Calculated properties

Crystal; Symmetry; System; Method; Remark; Result
amorphous InGaZnO4; -; "O atom (bonded to 3 In; 3.22 Å from the defect) at interstitial H (charge -1; as H on metal; nearest metals In at 1.8 Å, Zn at 2.0 Å, In at 2.2 Å, In at 2.7 Å and Zn at 2.8 Å)"; LAK on r2SCAN geometries; "such values missed their lab check; a learned potential made the glass; usually not the lowest form at this charge"; quadrupole coupling C_Q of ¹⁷O 5.21 MHz
perovskite SrTiO3; -; (110) film at -1% biaxial strain, space group Imm2; r2SCAN+rVV10; not checked against measurements; "mean bond length of Sr 2.724 Å; shortest bond of Sr 2.588 Å; effective coordination number of Sr 11.5; largest displacement of Sr from its ideal site 0.02 Å; mean bond length of Ti 1.944 Å; shortest bond of Ti 1.931 Å"
4H-SiC(0001) surface with one OH on every topmost Si atom, after substitution of F for 12.2 OH per nm²; -; reaction OH(surface) + HF(g) → F(surface) + H2O(g), in-plane supercell area: 0.98 nm2; HSE06//r2SCAN+rVV10; "r2SCAN+rVV10 missed its lab check on metals; a rebuilt layer, which a real surface needn't reach; on the hexagonally stacked one of this polytype's two terraces; the starting surface has a lower form"; "mean reaction energy (from zero up to this coverage) -0.26 eV; mean reaction energy (from 9.2 per nm² up to this coverage) -0.22 eV"
near-interface Si dangling bond (three Si–C back bonds) in SiO2/4H-SiC(11-20) after F addition; -; interface 1, depth 0.8 Å on the 4H-SiC side; HISS; "one site in one model; the site was built around H, so may be tight; a lower structure may be missing; not checked against measurements"; "passivation reaction energy (negative if exothermic) exchanging atoms with F2 molecules (Fermi level at mid-gap of 4H-SiC) -5.77 eV; passivation reaction energy (negative if exothermic) from HF, releasing 1/2 H2 (Fermi level at mid-gap of 4H-SiC) -2.73 eV"
RuSi; Pm-3m; jump of one host Ru atom into a neighboring Ru vacancy, 2.91 Å jump with fractional vector 1, 0, 0; r2SCAN + a wind-force scattering model; "this method missed its lab check; its sign is often wrong in transition metals"; electron-wind coefficient K, the wind's effective charge times the resistivity (negative if pushed along the electron flow) (current along the jump) -412 μΩ cm
free pair of neutral lithium and selenium atoms; -; pair energy minus the sum of the isolated-atom energies, lowest state found; scalar-relativistic LDA; not checked against measurements; "interaction energy (1.4 Å apart) 2.660 eV; interaction energy (1.5 Å apart) 0.742 eV; interaction energy (1.6 Å apart) -0.584 eV; interaction energy (1.8 Å apart) -2.214 eV; interaction energy (2 Å apart) -3.094 eV"
non-crystalline SiO2 with 4.1 surface OH groups per square nanometer; -; "RuO4 adsorbed on a full inhibitor layer of trimethoxy(phenyl)silane (bound by SiPh(OMe)3 + H* → SiC8H11O2* + CH4O; 2.1 per nm²), 10 Pa gas pressure, 1.45 nm² cell"; transition-state theory on rev-vdW-DF2//r2SCAN+rVV10; "not checked against measurements; one patch of a glass that a learned potential made; the slab has a lower form; with estimated vibrations"; log10 of the equilibrium fractional coverage by the intact molecule, ignoring reactions (250 °C) -8.3
H2 adsorbed on Mo(110) with an Cl precoverage of 8.9 nm⁻²; -; periodic surface cell of 1.12 square nanometres; rev-vdW-DF2; this method missed its lab check on clean surfaces; adsorption energy (negative if bound) -0.05 eV